SiC (P6$_{3}$mc), interstitial C at the core of the basal 90° Shockley partial dislocation with Si core atoms, 4H polytype, Burgers vector 1/3⟨1-100⟩, line along ⟨11-20⟩, glide plane (0001), core structure: glide set, with the single-period reconstruction, one defect per 12.3 Å of line
functional: dielectric-dependent r2SCAN hybrid on r2SCAN geometries
remark: the same calculation in r2SCAN missed its lab check in Si; may include the metastable core's own relaxation
defect–dislocation binding energy for q = 0, positive for attraction: 3.88 eV